Calculated properties

LiTiRhPb (F4̄3m), at the lattice parameters of LiZrRhPb; DFT (PBEsol); calculated smallest direct gap 1.273 eV
CaMgPF (P4/nmm); SCAN+rVV10; calculated smallest direct gap 2.006 eV
C₁₂H₈AuN₅O₃ (C2); r2SCANh; calculated smallest direct gap 2.257 eV
CdHg₃MgSe₅ (Imm2), at 3 gigapascals; B3LYP; calculated smallest direct gap 1.073 eV; median energy of the optical transitions 5.327 eV